First-principles data

amorphous In-Ga mixed oxide with a molar In-to-Ga ratio of 2:1, O atom (bonded to 2 In and 1 Ga; 3.95 Å from the defect) at interstitial H (charge -1; as a hydroxyl; nearest metals Ga at 2.4 Å, In at 2.5 Å, In at 2.7 Å, In at 2.9 Å and In at 3.0 Å) | LAK on r2SCAN geometries (remark: such values missed their lab check; a learned potential made the glass; the structure isn't a minimum in HSE06; it may ionize in a larger cell; metals trap two of the electrons, and in HSE06 such forms are almost never as stable as charge +1) | ¹⁷O quadrupole coupling C_Q (eQV_zz/h) 4.81 MHz
amorphous Ga-Zn mixed oxide with a molar Ga-to-Zn ratio of 1:1, O atom (bonded to 2 Ga and 2 Zn; 2.65 Å from the defect) at interstitial H (charge +1; as a hydroxyl; nearest metals Ga at 2.4 Å, Zn at 2.6 Å, Zn at 2.6 Å, Ga at 2.6 Å and Zn at 2.7 Å) | LAK on r2SCAN geometries (remark: such values missed their lab check; a learned potential made the glass; the sign means little, as η is near 1) | ¹⁷O quadrupole coupling C_Q (eQV_zz/h) 3.09 MHz
amorphous In-Ga-Zn-O (In:Ga:Zn = 1:4:1), O atom (bonded to 2 Ga and 1 Zn; to 3 Ga and 1 Zn without the defect; 2.74 Å from the defect) at interstitial H (charge +1; as a hydroxyl; nearest metals Ga at 2.3 Å, Zn at 2.4 Å, Zn at 2.4 Å, Ga at 2.7 Å and Ga at 3.0 Å) | HSE06 on r2SCAN geometries (remark: such values missed their lab check; a learned potential made the glass) | ¹⁷O quadrupole coupling C_Q (eQV_zz/h) -4.39 MHz
amorphous Ga-Zn mixed oxide with a molar Ga-to-Zn ratio of 5:1, O atom (bonded to 3 Ga; 2.98 Å from the defect) at interstitial H (charge -1; as H on metal; nearest metals Ga at 1.6 Å, Ga at 2.6 Å, Ga at 2.7 Å, Ga at 2.8 Å and Zn at 2.9 Å) | LAK on r2SCAN geometries (remark: such values missed their lab check; a learned potential made the glass; usually not the lowest form at this charge) | ¹⁷O quadrupole coupling C_Q (eQV_zz/h) 5.38 MHz
amorphous In-Zn mixed oxide with a molar In-to-Zn ratio of 2:1, O atom (bonded to 2 In and 2 Zn; to 2 In and 1 Zn without the defect; 3.39 Å from the defect) at an O vacancy with one H 3.3 Å away (charge -1; as H on metal; the missing O was bonded to 3 In and 1 Zn; the metals nearest to the vacant site are In at 1.8 Å, In at 1.9 Å, In at 2.0 Å, In at 3.4 Å and In at 3.5 Å) | HSE06 on r2SCAN geometries (remark: such values missed their lab check; a learned potential made the glass; metals trap two of the electrons, and in HSE06 such forms are almost never as stable as charge +1) | ¹⁷O quadrupole coupling C_Q (eQV_zz/h) 2.80 MHz
amorphous In-Ga mixed oxide with a molar In-to-Ga ratio of 1:2, O atom (bonded to 3 Ga; 3.58 Å from the defect) at interstitial H (charge +1; as a hydroxyl; nearest metals Ga at 2.3 Å, Ga at 2.7 Å, In at 2.7 Å, Ga at 2.8 Å and Ga at 2.9 Å) | HSE06 on r2SCAN geometries (remark: such values missed their lab check; a learned potential made the glass; includes a lasting rearrangement of the glass) | ¹⁷O quadrupole coupling C_Q (eQV_zz/h) -5.16 MHz